TaNi3, (0001) slab, ~13 Å thick by vdW-DF-cx => density of states N(E) averaged over approximately EF ± 0.2 eV 0.435 states/eV per atom
MgZn6Se5Te2 in R3m, neutral Te vacancy (V_{Te}) (next to 4 Zn), 42-atom supercell, referenced to the pure elements by r²SCAN+D4 (remark: doubtful: it includes the strain energy of another functional's geometry) => E_form 3.21 eV
(11-20) SnSi3CGe3 surface in R3m, 9.6 Å slab by DFT (r2SCAN) => work function φ 4.82 eV
(11-20) ULa2O6 surface in P-3m1, 3.9 Å slab by hybrid DFT (HSE06) => E_vac − E_VBM 6.07 eV
LaInSe2 in R-3m by hybrid DFT (HSE06) => average volume per atom 31.9 Å^3/atom
HfTa2Sn in P21/m by PET-OMat-S (machine-learned potential) => average volume per atom 20.4 Å^3/atom
hcp Fe by PBEsol+DMFT => maximum long-time d-shell magnetic moment in the paramagnetic phase 0.318 μB, maximum instantaneous local moment of a d shell 1.850 μB
body-centered tetragonal NbO2 in I4_1/a, neutral O vacancy (V_{O}) (site 4 of 4), 48-atom supercell by hybrid DFT (HSE06) => calculated largest eigenvalue gap in the neighborhood of the Fermi level 0.962 eV, calculated electronic gap between occupied and empty levels 0.962 eV [experiment: undoped NbO2 (I41/a): band gap = 0.88 eV]
LaSc5Al4 in P4/mmm, (101) surface, 13.2 Å film by HISS => work function φ 3.58 eV
(110) TaAu4 surface in I4/mmm, 6.2 Å slab by DFT (r2SCAN) => density of states N(E) averaged over approximately EF ± 0.2 eV 0.471 states/eV per atom
(0001) Rh3Pt surface in P6_3/mmc, 4.4 Å slab by DFT-PBEsol => specific surface energy 2.11 J m-2
(010) WRh5 surface in Amm2, 8.2 Å slab by r²SCAN+SOC => specific surface energy 2.87 J m-2
Mg2PbSnS4 in P2/m, neutral Sn interstitial, 32-atom cell, from the pure elements by hybrid DFT (HSE06) => E_form 2.99 eV
HfZrVS6, Ta-for-vanadium substitution (Ta_{V}) in a sheet, 1/4 substitution by DFT (r2SCAN) => work function φ 6.20 eV
Sc4Ru3Co in I4/mmm, neutral interstitial C (C_{i}), 32-atom supercell, referenced to the pure elements by DFT-PBEsol (remark: doubtful) => E_form 0.04 eV
(100) ScB4 surface in P4/mbm, 6.9 Å slab by DFT-PBEsol => work function φ 4.36 eV
(110) ScCuSnS3 surface in Cmc2_1, 10.8 Å slab by hybrid DFT (HSE06) => E_vac − E_VBM 5.62 eV
Sc4CuC2Sb in P-6m2, neutral C vacancy (V_{C}), 32-atom supercell by DFT-PBEsol => density of states N(E) averaged over approximately EF ± 0.4 eV 0.590 states/eV per atom
(11-20) CoNi2Cu surface in R-3m, 6.2 Å slab by DFT-PBEsol => density of states N(E) averaged over approximately EF ± 0.2 eV 1.106 states/eV per atom, spin polarisation of the electronic states near the Fermi level -67.25 %, maximum local spin moment 1.929 μB
anorpiment (As2S3), Zn-for-As substitution (Zn_{As}) (site 1 of 4), 1/16 substitution by PBEsol+D3(BJ) (remark: doubtful: it includes the strain energy of another functional's geometry) => substitution energy E_sub 0.58 eV
chalcopyrite LiAlTe2, Cd-for-Al substitution (Cd_{Al}), 1/16 substitution by PBEsol+D3 (remark: doubtful: it includes the strain energy of another functional's geometry) => substitution energy E_sub 1.47 eV
(010) Ge9C surface in Cm, 5.8 Å slab by HSE03 => work function φ 4.91 eV
Sr3AlO in Pm-3m, neutral Sr vacancy (V_{Sr}), 40-atom supercell by r²SCAN+D4 => density of states N(E) averaged over approximately EF ± 0.4 eV 0.693 states/eV per atom
(010) NaNiO2 surface in Pmmn, 11.3 Å slab by DFT-PBEsol => calculated energy gap 0.00 eV
ordered W0.125Mo0.875 in P4/mmm, neutral W vacancy (V_{W}), 32-atom supercell by r²SCAN+SOC (remark: doubtful) => density of states N(E) averaged over approximately EF ± 0.4 eV 0.567 states/eV per atom
Pb3S2Se in P2_1/m by TASK => calculated energy gap 1.49 eV
Pb3TeO4I2 in Amm2, (010) surface, 11.4 Å film by DFT (r2SCAN) => specific surface energy 0.44 J m-2
WMoCu2Al8 in P312, neutral Mo-on-Cu antisite (next to 9 Al and 3 W), 36-atom cell by DFT (LDA) => density of states N(E) averaged over approximately EF ± 0.4 eV 0.479 states/eV per atom
IrPdZnSn in I-4m2, neutral Ir vacancy (V_{Ir}), 32-atom supercell, referenced to the pure elements by PET-OMAD-S (machine-learned potential) => E_form 0.62 eV
PtNiC6N6 in Fm-3m by DFT (r2SCAN) => cell length a 10.40 Å
AgSn2As3 in Cc, Al-for-Sn substitution (Al_{Sn}) (site 2 of 2), 1/12 substitution by hybrid DFT (HSE06) => calculated electronic gap between occupied and empty levels 0.000 eV
(100) RhNi4Cu4 surface in I4/mmm, 7.6 Å slab by hybrid DFT (HSE06) => calculated energy gap 0.00 eV